Calculated properties

crystal  space group  functional  result
Cu₂BaO₄  I4₁/a  DFT (PBEsol)  formation energy from the elements -1.22 eV atom⁻¹
Ti2Nb2CoAl7  Imm2  r2SCAN meta-GGA  mass density 4.763 g cm⁻³; average nearest-neighbour interatomic distance 2.715 Å; a-axis length 3.917 Å; cell length b 3.928 Å; c-axis lattice parameter 23.99 Å; average nearest-neighbor distance at the 12-coordinate Nb site 2.833 Å